Within PBE0-D3(BJ)/SMD//B3LYP-D4, the aqueous-phase oxidation of the germanium–silicon bond in GeH(SiH3)2-SiH3 (a model cluster for SiGe) using H2O2 as the oxidant along with HF (alternative pathway (not the lowest found), one-step oxidation, +3 explicit H2O, 1 M etchant preassociated) (remark: this method missed its lab check; ωB97M-V's barriers for Ge and SiGe are far above those from measured etch rates) is found to have a free energy of activation ΔG_act (25 °C, max. rise from reactants or any prior minimum) of 116.2 kJ mol⁻¹.
the gas-phase dissociative ionization e⁻ + CoFCl(tmeda) → CoCl(tmeda)⁺ + F + 2 e⁻ (tmeda: tetramethylethylenediamine) was studied in PBE0-D3(BJ)//ωB97X-D3(BJ) (remark: not checked against measurements), where its thermodynamic threshold (T = 0 K) equals 10.47 eV.
Within r²SCAN on HSE06 geometries, Be on Al's site next to Mg on Al's site in wurtzite AlN in P63mc (charge 0, spin 1, about C1 symmetry, nucleus: Al with 4 N at 1.87 to 1.92 Å, 3.79 Å from the atom with the most spin) is found to have a ²⁷Al nuclear quadrupole coupling constant (NQCC) of 4.85 MHz and a net spin within the atom's Voronoi cell of -0.001 electrons.
The yttrium–aluminum complex (Y(Hf)–Al(Hf)) in polar orthorhombic hafnium oxide in Pca2_1, orthorhombic (charge -1, spin 1/2, about C1 symmetry, nucleus: Hf with 7 O at 2.06 to 2.22 Å, 3.58 Å from the atom with the most spin) was studied in PBEsol on HSE06 geometries (remark: this charge is never the stable one; the electron may be partly the host's own; the isotropic part lacks core polarization), where its A_iso(¹⁷⁷Hf) equals -10.1 MHz and its axial part (A∥ − A_iso)/2 of the ¹⁷⁷Hf hyperfine tensor equals 0.20 MHz.
Within r²SCAN, ZrO2 (zirconia) in P4_2/nmc, tetragonal (tetragonal structure, [100] uniaxial tensile stress, remaining stresses relaxed to zero) (remark: past the first instability in r2SCAN) is found to have an ε_trans along [010] at ε_axial = +17.5% of -7.9 %, an ε_trans along [010] at ε_axial = +20% of -8.7 %, an ε_trans along [010] at ε_axial = +22.5% of -9.3 %, an ε_trans along [010] at ε_axial = +25% of -9.7 %, an ε_trans along [010] at ε_axial = +27.5% of -10.1 % and an ε_trans along [010] at ε_axial = +30% of -10.5 %.
Within r²SCAN+rVV10, the reaction CBr4(g) → CBr3* + Br* (dissociative adsorption; CBr3 goes to the In atom and Br to the As atom) at two bonded surface atoms (bare In and bare As) on InAs(110) surface without adsorbates (surface cell area 1.57 nm²) (remark: not checked against measurements; other bonds change too) is found to have a reaction energy relative to the separated reactants of -0.86 eV.
Within PBE0-D3(BJ)/SMD//B3LYP-D4, the aqueous oxidation of the Si-Si bond of SiH(NH2)2-SiH3 (a cluster model of silicon-rich nitride) by peracetic acid (3 extra explicit H2O, [etchant] = 1 M, multistep oxidation pathway) (remark: this method missed its lab check) is found to have a free energy of activation ΔG_act (25 °C, max. rise from reactants or any prior minimum) of 32.2 kJ mol⁻¹ and a log10 of the pseudo-first-order Eyring rate constant per bond in s⁻¹ at 25 °C and 1 mol/L etchant of 7.1.
the intermediate in the aqueous cleavage of the Si-O bond of Si(OH)2-O in the ring Si(OH)2O(SiH2O) (a cluster model of strained SiO2) by H2PO4⁻ (3 further explicit waters, etchant at 1 mol/L, associative path; at this point: adduct) was studied in ωB97M-V/SMD//B3LYP-D4, where its Wiberg bond index of the Si–O bond to the leaving group equals 0.47, its intrinsic atomic orbital partial charge on the central silicon atom equals 1.86 e and its IAO charge on the leaving O equals -1.09 e.
Within HSE06 ΔSCF on r²SCAN geometries, Al on C's site next to N on C's site in C in Fd-3m (charge -2, atom: N with 2 C at 1.36 Å and 1 Al at 1.68 Å, part of the defect) (remark: such values missed their lab check; one k-point can split like atoms by about 0.3 eV) is found to have a N 1s binding energy minus that of nitrogen substituting for carbon in charge state +1 of -8.56 eV.
Within r²SCAN ΔSCF on r²SCAN+rVV10 geometries, a surface O atom (bonded to H and Zn, and to In of the adsorbate; donating an H bond to O; 0.5 Å above the adsorbate-free surface's top heavy atom) beside the adsorbed product of the step O-H* + InEt3 → O-InEt2* + C2H6 on hydroxylated wurtzite ZnO(0001), with 5.6 bridging OH per nm² (coverage 0.92 per nm²) (remark: its lab check passed, but had no case like this; the slab has an unscreened polarization field; the product may have lower forms) is found to have a final-state term of ΔE_B(O 1s) relative to the substrate peak of 0.95 eV.
The band of the Si-O stretch of OH bonded to Si (mixed with the motion of the slab's own bonds; the higher in wavenumber of 2 such; 2 modes per cell) at the reacting site after the step O-H* + HfCl4 → O-HfCl3* + HCl on α-cristobalite SiO2(101) surface with 4.9 single silanol groups per nm² (1.6 nm² supercell) was studied in rev-vdW-DF2 (remark: the product may have lower forms), where its average interatomic distance in the bonds that stretch equals 1.629 Å.
the surface reaction Al(CH3)2Cl* → Al(CH3)2* + Cl* on the (110) face of NiAl with mixed Al–Ni termination and 2.4 preadsorbed OCH(CH3)CH2N(CH3)2 per nm² (1.64 nm² cell, dmap: 1-dimethylamino-2-propoxide) was studied in harmonic transition-state theory on r²SCAN+rVV10//rev-vdW-DF2 (remark: the same calculation in rev-vdW-DF2 missed its lab check on clean surfaces' barriers; the layer has a lower arrangement that the search missed; may be too fast, as any rise to the separated fragments isn't counted), where its 200 °C forward rate constant, log10(k/s⁻¹) equals 10.1, its 300 °C forward rate constant, log10(k/s⁻¹) equals 10.6 and its 400 °C forward rate constant, log10(k/s⁻¹) equals 10.9.
A Zn atom (bonded to 4 O; 3.95 Å from the defect) at an O vacancy holding two H (charge 0; as two H on metals; the missing O was bonded to 3 In and 1 Zn; nearest metals In at 1.7 Å, Zn at 2.3 Å, In at 2.4 Å, In at 2.7 Å and In at 3.6 Å) in amorphous In-Zn oxide (In:Zn = 1:3) was studied in HSE06 on r²SCAN geometries (remark: such values missed their lab check; a learned potential made the glass), where its C_Q (e²qQ/h) of ⁶⁷Zn equals 19.7 MHz.
A Si atom (bonded to 4 Si at 2.35 to 2.56 Å; 3.5 Å from the defect's centre; 7.6 Å into the Si from the interface) at a Si vacancy (charge 0; 7.7 Å into the Si from the interface) in a stack of SiO2 on (001) silicon under 1.5% in-plane biaxial compression was studied in PBEsol ΔSCF on HSE06 geometries (remark: atoms' shifts narrowly missed their lab check; one small model of the interface; the frozen core made Si's shifts 12% too large in test molecules), where its Si 2p core-level shift relative to the same atom in the defect-free structure equals 0.13 eV, its initial-state Si 2p binding energy shift relative to the same atom in the defect-free structure equals 0.31 eV and its final-state contribution to the Si 2p core-level shift relative to the same atom without the defect equals -0.18 eV.
A metal with a share of the trapped electrons at an O vacancy holding one H (charge -1; with two electrons trapped on metals) in amorphous Ga-Zn oxide (Ga:Zn = 1:1) was studied in r²SCAN (remark: such values missed their lab check; a learned potential made the glass; some sites include a lasting rearrangement of the glass), where its average magnitude of C_Q(⁷¹Ga) over 29 such Ga sites equals 25.3 MHz, its smallest absolute ⁷¹Ga NQCC (C_Q) across 29 sites where that atom is Ga equals 12.7 MHz, its largest magnitude of the ⁷¹Ga quadrupole coupling constant C_Q over 29 sites where the metal is Ga equals 50.5 MHz, its 1σ spread in the absolute ⁷¹Ga quadrupole coupling constant C_Q across 29 sites where the atom is Ga equals 7.9 MHz, its mean ⁷¹Ga quadrupolar coupling strength C_Q (magnitude) over 6 sites bonded to 2 O and 1 H equals 26.1 MHz and its average magnitude of ⁷¹Ga C_Q in GaO_3 environments (21 sites) equals 25.2 MHz.
Ir(CH2CHCH2)(CO)3* → Ir(CH2CHCH)(CO)3* + H* on Ir(211) precovered with 2.2 CH2CHCH2/nm² (1.82 nm² surface supercell) was studied in r²SCAN+rVV10//rev-vdW-DF2 (remark: the same calculation in rev-vdW-DF2 missed its lab check on clean surfaces' barriers), where its transition-state energy relative to the gas-phase reactant equals -3.45 eV.